DFT results

crystal, space group, case, theory, result
Ga4Al12GeAs15, R3m, -, r2SCAN, formation energy per atom -0.52 eV atom⁻¹
HfTa9O25, P-1, -, r2SCAN, ρ 8.62 g/cm³; formation energy with respect to competing phases 49 meV per atom; E_coh 7.32 eV atom⁻¹; DOS at the Fermi level 0.22 per eV per atom
Mg24HgZn7O32, P-42m, -, "the study of doping limits (r²SCAN, against HSE06's band edges)", p-type doping limit above the VBM -1.23 eV; EC − EF at the n-type doping limit 2.54 eV
Li2Al2TiSi3O12, P21, -, r2SCAN, formation energy per atom -3.04 eV atom⁻¹
ordered Pt3Ge0.5Si0.5(301) surface, I-42m, -, r2SCAN, surface energy per unit area 1.50 J/m^2
La2ThO5, R-3m, -, r2SCAN, volume 15.8 Å^3/atom
Sc7Ge4, C2/m, -, r2SCAN, incompressibility 86 GPa
ScB2C(001) surface, P42/mbc, -, the study of adsorption in HSE06+D4 (starting from r²SCAN's structures), "H* adsorption energy ΔE_ads (hybrid DFT, HSE06+D4) -1.23 eV; energy of adsorption of CO from the D4-corrected HSE06 hybrid functional -2.95 eV; E_ads(H) − E_ads(CO) (HSE06+D4) 1.72 eV"
B14As3P11, R3m, interstitial H, "r²SCAN+rVV10, against HSE06's band edges", "trap depth of the deepest defect level, relative to the nearest band edge 0.41 eV; EC − ED 0.91 eV; acceptor ionization energy 0.41 eV; E_f(H_i⁺, EF = E_VBM) 2.90 eV"
Ru3Nb4O14(102) surface, P42/mnm, -, r2SCAN, surface energy per unit area 1.54 J/m^2
Sc2Co3Ga(10-11) surface, R-3m, -, r2SCAN, surface energy per unit area 2.04 J/m^2
Mg3HgSe4, P-43m, -, r²SCAN+rVV10, incompressibility 51 GPa
SnGeSe2, Pm, -, vdW-DF3-opt2, exfoliation energy 32.0 meV/Å²
K2Pb3O4(100) surface, P1, -, r2SCAN, surface energy per unit area 0.24 J/m^2
Y2Mo3O12, C2/c, -, r2SCAN, formation energy per atom -2.73 eV atom⁻¹
SrCd2As2, P-3m1, -, r²SCAN+rVV10, ρ 6.04 g/cm³; formation energy with respect to competing phases -92 meV per atom; E_coh 2.93 eV atom⁻¹
Ni3Al2Sb2, R-3m, "(0001) surface, no spin", PBEsol, work function Φ 4.24 eV
Cs2NaY4CuTa8O28, C2, -, HSE06, volume 14.6 Å^3/atom
CaB5O7F3, Cmc21, -, r2SCAN, volume 10.3 Å^3/atom
La2Zr4Al3C3, C2/m, -, r2SCAN, ρ 5.52 g/cm³; formation energy with respect to competing phases 90 meV per atom; E_coh 6.03 eV atom⁻¹; DOS at the Fermi level 0.36 per eV per atom
Hf12Ta24CuC30, C2/m, no spin, r2SCAN, volume 12.4 Å^3/atom
CaY2O2, I4/mmm, -, r²SCAN+rVV10, formation energy per atom -2.53 eV atom⁻¹
Ga2Al2Ge4TeSe3, R3m, -, r2SCAN, calculated bandgap 0.86 eV
LiCuSiS3, Cc, -, r²SCAN+rVV10, magnetic moment 0.00 μB per atom
Zr3Co4Ge2Si2, Immm, -, r2SCAN, volume 14.5 Å^3/atom
Be4HfN4, R3m, -, r2SCAN, formation energy per atom -1.23 eV atom⁻¹
Rh2TaIn(110) surface, I4/mmm, -, r2SCAN, work function Φ 4.32 eV
KNa3GeNb2TeO12, C2/m, -, PBEsol, ρ 4.23 g/cm³; formation energy with respect to competing phases 90 meV per atom
ScNb3Mo2N6(12-30) surface, P-6, -, r2SCAN, surface energy per unit area 2.79 J/m^2
ScCuSb, R3m, (10-17) surface, r2SCAN, surface energy per unit area 1.14 J/m^2
Ti6AlSnO, Pmn21, -, r2SCAN, elastic shear modulus 53 GPa; E-modulus 139 GPa
AcB3O6, C2/c, -, r2SCAN, ρ 5.28 g/cm³; formation energy with respect to competing phases 12 meV per atom; E_coh 6.90 eV atom⁻¹